Crystal  System  Functional  Remark  Result
bare m-HfO2(-111) surface  C atom (bonded to 3 H and C; 2.3 Å above the adsorbate-free surface's top heavy atom) of intact adsorbed AlEt3, adsorbed at a surface density of 0.76 × 10¹⁴ per cm²  PBEsol ΔSCF on r²SCAN+rVV10 geometries  not checked against measurements  C 1s XPS chemical shift vs. C bonded to 3 H and one C in gaseous triethylaluminium -1.06 eV
surface-hydroxylated (0001) α-Al2O3 (areal density of bridging OH = 15.3 nm⁻²)  C atom (in C12H30HfN3; bonded to 2 H, N and C; one of 6 alike) of the adsorbed product of the step O-H* + Hf(NEt2)4 → O-Hf(NEt2)3* + HNEt2, adsorbed at a surface density of 0.73 × 10¹⁴ per cm²  r²SCAN ΔSCF on r²SCAN+rVV10 geometries  not checked against measurements; the product may have lower forms  core-level C 1s binding-energy shift (relative to C bonded to 2 H, N and C in gaseous Hf(NEt2)4) -1.44 eV; initial-state part of the C 1s shift (relative to C bonded to 2 H, N and C in gaseous Hf(NEt2)4) -0.76 eV; final-state (screening) part of the C 1s shift (relative to C bonded to 2 H, N and C in gaseous Hf(NEt2)4) -0.68 eV